formula  case  theory  remark  e²qQ/h of ⁷³Ge [MHz]  Voronoi atomic spin population ρ [electrons]
α-quartz germanium dioxide  Y dopant on a Ge site, charge 0, spin 1/2, about C1 symmetry, nucleus: Ge with 4 O at 1.73 to 1.81 Å, 1.81 Å from the atom with the most spin  PBEsol on HSE06 geometries  a lower, rearranged state exists  -12.5  -0.007